Simulation summary

SiH2F2 adsorbed on Si-terminated Mo3Si(110) by rev-vdW-DF2 (remark: this method missed its lab check on binding energies) => harmonic free energy of adsorption at 10 Pa (200 °C) -0.18 eV, harmonic free energy of adsorption at 10 Pa (300 °C) 0.08 eV, harmonic free energy of adsorption at 10 Pa (400 °C) 0.34 eV